Simulation summary

r2SCAN (on a learned potential's structure, mesh ang: 45) gives the Ru (101̄2) grain boundary a boundary energy of 1.003 J/m².
DFT-r2SCAN gives a Σ11 (332) coincidence site lattice (CSL) boundary in Mo a boundary energy of 1.94 J/m², an excess volume of 0.236 Å and a specific resistance of 0.856 fΩ m².
DFT-r2SCAN gives a Σ13 coincidence site lattice boundary on the (320) plane in copper a boundary energy of 0.849 J/m² and an excess volume of 0.282 Å.